GGA-PBEsol gives the (100) surface of tetragonal BaAl4 (I4/mmm, No. 139) (9.0 Å thick film) a density of states within about 0.2 eV of the Fermi level of 0.491 states/eV per atom. WC predicts that the (100) surface of tetragonal Cu2Zn (I4/mmm, No. 139) (3.9 Å thick film) has a density of states within about 0.2 eV of the Fermi level of 0.352 states/eV per atom. GGA-PBE predicts that the (11-20) surface of rhombohedral K2Ba3Sr3 (R3m, No. 160) (3.5 Å thick film) has a density of states within about 0.2 eV of the Fermi level of 1.783 states/eV per atom. GGA-PBEsol gives the (001) surface of β-FeB (7.9 Å thick film) a density of states within about 0.2 eV of the Fermi level of 0.666 states/eV per atom, a spin polarisation near the Fermi level of -43.13 % and a largest spin moment on one atom of 1.852 μB. GGA-PBE gives L11 PtCu (R-3m, No. 166) a density of states within about 0.2 eV of the Fermi level of 0.441 states/eV per atom and a mean Fermi velocity of 7.246 10⁵ m/s. GGA-PBE predicts that the (11-20) surface of Au2In3Sn (R3m) (7.0 Å film) (remark: doubtful) has a density of states within about 0.2 eV of the Fermi level of 0.544 states/eV per atom. GGA-PBEsol predicts that the (100) surface of monoclinic NbAsP (C2/m, No. 12) (11.9 Å thick film) has a density of states within about 0.2 eV of the Fermi level of 0.332 states/eV per atom. DFT-LDA predicts that Mg2Sn2As3 (R3m) has a density of states within about 0.2 eV of the Fermi level of 0.331 states/eV per atom. PW91 gives tetragonal LaNiSi (I4_1md, No. 109) a density of states within about 0.2 eV of the Fermi level of 0.784 states/eV per atom. GGA-PBEsol predicts that the (100) surface of Mn2AlB2 MAB phase (Cmmm) (4.3 Å film) has a density of states within about 0.2 eV of the Fermi level of 0.598 states/eV per atom, a spin polarisation near the Fermi level of -11.57 % and a largest spin moment on one atom of 2.176 μB. GGA-PBEsol predicts that the (001) surface of orthorhombic VW2Si6 (Immm, No. 71) (14.3 Å thick film) has a density of states within about 0.2 eV of the Fermi level of 0.484 states/eV per atom. GGA-PBE gives the (11-20) surface of rhombohedral PdAu (R-3m, No. 166) (5.7 Å thick film) (remark: doubtful) a density of states within about 0.2 eV of the Fermi level of 1.034 states/eV per atom. r2SCAN meta-GGA gives the (11-20) surface of hexagonal IrPtAu2 (P-6m2, No. 187) (5.5 Å thick film) a density of states within about 0.2 eV of the Fermi level of 0.947 states/eV per atom. r2SCAN meta-GGA predicts that the (100) surface of NbWO4 (Cmmm) (7.0 Å film) has a density of states within about 0.2 eV of the Fermi level of 0.763 states/eV per atom. GGA-PBEsol predicts that the (100) surface of D022 ZrAl3 (4.0 Å thick film) has a density of states within about 0.2 eV of the Fermi level of 1.019 states/eV per atom. GGA-PBEsol predicts that the (001) surface of CoFe (P2/c) (3.4 Å film) has a density of states within about 0.2 eV of the Fermi level of 1.001 states/eV per atom, a spin polarisation near the Fermi level of -66.62 % and a largest spin moment on one atom of 2.785 μB. GGA-PBE predicts that the (11-20) surface of hexagonal AlCu (P-6m2, No. 187) (5.6 Å thick film) has a density of states within about 0.2 eV of the Fermi level of 0.431 states/eV per atom. GGA-PBEsol predicts that orthorhombic TiTaGe2Si2 (F222, No. 22) has a density of states within about 0.2 eV of the Fermi level of 0.284 states/eV per atom, a shear modulus (Hill average) of 114.2 GPa, a Young's modulus (Hill average) of 277.5 GPa, a Poisson's ratio (Hill average) of 0.215, a longitudinal speed of sound in a polycrystal of 6.263 km/s and a transverse speed of sound in a polycrystal of 3.772 km/s. GGA-PBE predicts that the (010) surface of orthorhombic TaNbW2O8 (Cmm2, No. 35) (7.0 Å thick film) has a density of states within about 0.2 eV of the Fermi level of 0.488 states/eV per atom. DFT-LDA predicts that tetragonal RuNiAl2 (P4/mmm, No. 123) has a density of states within about 0.2 eV of the Fermi level of 0.343 states/eV per atom and a mean Fermi velocity of 5.412 10⁵ m/s. r2SCAN+rVV10 predicts that the (10-10) surface of trigonal Hf2ZrCN2 (P-3m1, No. 164) (5.6 Å thick film) has a density of states within about 0.2 eV of the Fermi level of 0.422 states/eV per atom. r2SCAN meta-GGA predicts that the (11-20) surface of rhombohedral CaGeSi (R3m, No. 160) (11.8 Å thick film) has a density of states within about 0.2 eV of the Fermi level of 0.193 states/eV per atom. GGA-PBEsol gives the (11-20) surface of hexagonal TiN (P-6m2, No. 187) (10.1 Å thick film) a density of states within about 0.2 eV of the Fermi level of 0.657 states/eV per atom. PW91 gives the (100) surface of ZrPtGe2 (Pmn21) (8.2 Å film) a density of states within about 0.2 eV of the Fermi level of 0.525 states/eV per atom. LDA (VWN) predicts that the (110) surface of tetragonal CdIn (P4/nmm, No. 129) (8.9 Å thick film) has a density of states within about 0.2 eV of the Fermi level of 0.421 states/eV per atom. DFT-LDA predicts that an ultrathin sheet of α-TiCl3 (N = 2 layers) has a density of states within about 0.2 eV of the Fermi level of 0.681 states/eV per atom, a spin polarisation near the Fermi level of 95.44 % and a largest spin moment on one atom of 0.784 μB. GGA-PBEsol gives Pt2GeSi (Pmn21) a density of states within about 0.2 eV of the Fermi level of 0.229 states/eV per atom. vdW-DF-cx gives the (111) surface of fcc Ti (9.5 Å thick film) a density of states within about 0.2 eV of the Fermi level of 2.009 states/eV per atom. GGA-PBE gives the (001) surface of tetragonal TiNiSi (P4/nmm, No. 129) (12.4 Å thick film) a density of states within about 0.2 eV of the Fermi level of 0.557 states/eV per atom. GGA-PBEsol gives the (010) surface of VMoH (Cm) (6.3 Å film) a density of states within about 0.2 eV of the Fermi level of 0.714 states/eV per atom. PBE+D3(BJ) predicts that a sheet of TaWSe4 (C2/m) (2 layers) has a density of states within about 0.2 eV of the Fermi level of 0.537 states/eV per atom. GGA-PBE predicts that a slab cut parallel to the (100) plane of Ag3Sn (thickness ≈ 7 Å, Pd substituted for the outermost Ag) (remark: doubtful) has a density of states within about 0.2 eV of the Fermi level of 0.367 states/eV per atom.